DFT results

SrH4O2Cl2 in C2/c, Se atom occupying a Cl lattice site (Se_Cl), 1 in every 8 substituted / HSE06+D3(BJ) / calculated widest gap near the Fermi level 3.380 eV / calculated gap between filled and empty levels 1.831 eV / net spin moment of the cell 1 μB / largest spin moment on one atom 0.507 μB
Ni10HgAu in C2/m / DFT-r2SCAN / net magnetic moment 0.55 μB per atom